compound, symmetry, functional, remark, calculated E_onset − Eg [eV], absorption threshold for vertical transitions at α = 10 μm⁻¹ [eV], α at 589 nm (direct transitions only) [per μm], ideal PCE at 0.5 μm absorber thickness (direct transitions only) [%]
triclinic CsSeS, No. 2, r²SCAN+rVV10 shifted to the HSE06 gap, -, 0.17, 3.04, 2.3, 22.3
BaSrGe, Pnma, r²SCAN shifted to the HSE06 gap, -, 0.03, 1.37, 45, 6.6
CuAlTeS, I212121, r²SCAN shifted to the HSE06 gap, -, 0.20, 3.28, 1.5, 19.6
monoclinic Ba₂CoRuO₆, No. 12, r²SCAN+U shifted to the HSE06 gap, -, 0.13, 2.48, 0.00, 13.5
monoclinic Ba₂Se₃, No. 12, r²SCAN+rVV10 shifted to the HSE06 gap, -, 0.28, 2.75, 0.00, 14.1
rhombohedral K₄HgP₂, No. 166, r²SCAN+rVV10 shifted to the HSE06 gap, -, 0.59, 2.54, 0.44, 14.3
SmPN3, C2/c, r²SCAN shifted to the HSE06 gap, 4f levels left out, 0.43, 3.81, 0.00, 9.3
rhombohedral Ca₂PI, No. 166, r²SCAN+rVV10 shifted to the HSE06 gap, -, 0.33, 2.99, 0.00, 7.6
2H-MoSe₂, -, r²SCAN+rVV10 shifted to the HSE06 gap, -, 0.40, 1.90, 14, 18.9
NiP3O9, Pbcm, r²SCAN+U shifted to the HSE06 gap, -, 0.06, 2.89, 0.00, 9.2
monoclinic BaSe₃, No. 7, r²SCAN+rVV10 shifted to the HSE06 gap, -, 0.04, 2.22, 7.6, 30.2
tetragonal NaAgGaF₆, No. 102, r²SCAN shifted to the HSE06 gap, -, 0.00, 3.20, 0.00, 6.4
orthorhombic NaCoNp₂O₈, No. 65, r²SCAN shifted to the HSE06 gap, -, 0.22, 3.29, 0.00, 8.8
monoclinic K₂Hg₂TeO₆, No. 12, r²SCAN shifted to the HSE06 gap, -, 0.63, 3.89, 0.065, 8.5
tetragonal Cs₂CdPdCl₆, No. 139, r²SCAN+rVV10 shifted to the HSE06 gap, -, 0.43, 2.31, 0.00, 12.4
monoclinic RbTlFe₂I₈, No. 12, r²SCAN+U+rVV10 shifted to the HSE06 gap, -, 0.07, 2.37, 0.00, 17.1